DFT results

[Boltzmann equation in r²SCAN+rVV10] AgCdAlTe3 (Cm): off-diagonal share of the lattice thermal conductivity at 300 K from r2SCAN Boltzmann transport = 3.58 %, κ_L,max/κ_L,min at 300 K (r2SCAN, BTE) = 1.32, smallest eigenvalue of the κ_L tensor at 300 K (r2SCAN-BTE) = 1.55 W/m·K, r2SCAN BTE mode-averaged phonon linewidth normalized by frequency at 300 K = 3.27 %, average lattice thermal conductivity at 300 K (r2SCAN+rVV10) = 1.74 W/m·K
[r²SCANh] Zr6Nb2O17 (C2): net magnetization = 0.00 μ_B/atom